Simulation summary

PdNi₂Sn₄ (No. 166), at 12 GPa by hybrid DFT (HSE06) => DOS within ~0.2 eV of E_F 0.244 states/eV per atom
RuSF (No. 156) by DFT (PBEsol) => DOS within ~0.2 eV of E_F 0.882 states/eV per atom, Fermi velocity averaged over the Fermi surface 1.498 10⁵ m/s, spin polarization ratio near the Fermi energy -27.17 %, maximum site-projected spin moment 0.336 Bohr magnetons
ScZrCoZn (No. 99), +4.5% shear strain between [001] and [100] by mBEEF => DOS within ~0.2 eV of E_F 0.709 states/eV per atom, Fermi velocity averaged over the Fermi surface 2.874 10⁵ m/s, spin polarization ratio near the Fermi energy -1.74 %, maximum site-projected spin moment 1.505 Bohr magnetons
Hf₃TiP₄ (No. 156), at 5 GPa by r²SCAN+SOC => DOS within ~0.2 eV of E_F 0.268 states/eV per atom